{"compound": "7.5 Br/nm² adsorbed on the initially bare 4H-SiC (112̄0) surface", "system": "surface area of 1.07 nm² per cell", "method": "r2SCAN+rVV10", "remark": "from a provisional projection", "average Si-C back-bond ICOHP before surface modification (bonds that stay intact, surface Si that receives 1 added Br) [eV]": -8.54, "mean ICOHP per intact Si–C back bond in the modified surface, surface Si carrying 1 added Br [eV]": -7.48}
{"compound": "diamond(111), with one H on each top C atom, after adsorbing 1.1 HCl per nm²", "system": "surface area of 0.88 nm² per cell", "method": "r2SCAN+rVV10", "remark": "a rebuilt layer, which a real surface needn't reach; from a provisional projection", "baseline mean ICOHP per surviving C–C back bond, prior to modification, surface C that goes on to bond 1 added Cl [eV]": -10.78, "bond-averaged ICOHP for intact back bonds from surface C with 1 added Cl to neighboring C, after modification [eV]": -11.09}